First-principles data

C16H6Cl2N4 in P21/c, No. 14 by HSE06+D3(BJ) (remark: without LO-TO splitting) → highest-frequency Γ mode without LO–TO splitting 3231 cm^-1